[PBEsol ΔSCF on r2SCAN+rVV10 geometries] adsorbate-free Pt(111), Ge atom (in GeH3; bonded to 3 H, and to Pt of the surface) of the adsorbed product of the step GeH4 → GeH3* + H*, surface coverage 0.94 nm⁻² (remark: not checked against measurements; the program warned about the relaxation's electronic state; a 3p hole stands in for the 3d one; the product may have lower forms): work-function-corrected Ge 3d5/2 binding energy shift vs. Ge with 4 bonded H neighbours in GeH4 vapour (Φ of the adsorbate-free surface added) = -2.17 eV
[PBEsol ΔSCF on r2SCAN+rVV10 geometries] distorted cubic TaN(100) without adsorbates, Ge atom (in Cl2Ge; bonded to 2 Cl, and to Ta of the surface) of reacted GeCl4 (split into Cl2Ge (on Ta) and 2 × Cl (on Ta)), surface coverage 0.65 nm⁻² (remark: not checked against measurements; the thin slab distorts; the surface is metastable, as it has a lower form; the slab is probably too thin, so it may be 0.4 eV off; a 3p hole stands in for the 3d one; other products may be lower): work-function-corrected Ge 3d5/2 binding energy shift vs. Ge with 4 bonded Cl neighbours in GeCl4 vapour (Φ of the adsorbate-free surface added) = -6.22 eV